DFT results

Calculations on InGaAl2S6 (P-3m1, no. 164) with r2SCAN yield a calculated band gap of 1.24 eV. Calculations on In2GaAs3 (Imm2, no. 44) ((001)-plane biaxial strain: +2%, cell clamped out of plane) with PBE yield a calculated band gap of 0.00 eV.